DFT results

At the PET-MAD-S 1.6 (machine-learned potential) level, Cs2MgSnSe4 (I-42m, tetragonal) shows a shear modulus (Hill average) of 12.41 GPa, a Young's modulus (Hill average) of 31.12 GPa, an elastic constant C11 of 38.83 GPa, an elastic constant C12 of 8.68 GPa, an elastic constant C13 of 7.45 GPa and an elastic constant C33 of 70.85 GPa.

According to PET-OMAD-S (machine-learned potential), ordered Nb0.5Ta0.5HfSi2 (Pmmm, orthorhombic) has a shear modulus (Hill average) of 52.13 GPa, a Young's modulus (Hill average) of 140.6 GPa, a Poisson's ratio (Hill average) of 0.348, a longitudinal speed of sound in a polycrystal of 4.865 km/s, a transverse speed of sound in a polycrystal of 2.348 km/s and an elastic Debye temperature of 309.8 K.

At the PET-OMat-S (machine-learned potential) level, Mn2Co4AlSn (R-3m, rhombohedral) shows a shear modulus (Hill average) of 93.47 GPa, a Young's modulus (Hill average) of 238.1 GPa, an elastic constant C11 of 320.4 GPa, an elastic constant C12 of 110.2 GPa, an elastic constant C13 of 95.53 GPa and an elastic constant C33 of 333.1 GPa.

According to MACE-MPA-0 (machine-learned potential), HfW2C2 (R-3m, rhombohedral) has a shear modulus (Hill average) of 146.0 GPa, a Young's modulus (Hill average) of 381.5 GPa, an elastic constant C11 of 513.0 GPa, an elastic constant C12 of 201.6 GPa, an elastic constant C13 of 251.3 GPa and an elastic constant C33 of 534.2 GPa.